Q: What does GGA-PBEsol give for Hf2ZrRh [P4/mmm]?
A: The elastic constant C33 is 177.4 GPa, the elastic constant C44 is 74.05 GPa, the Poisson's ratio (Hill average) is 0.325, the longitudinal speed of sound in a polycrystal is 4.175 km/s, the transverse speed of sound in a polycrystal is 2.125 km/s and the elastic Debye temperature is 265.1 K.

Q: What does r2SCAN+SOC give for PdNi₂Ga [P4/mmm, #123]?
A: The net magnetic moment is 0.23 μB/atom.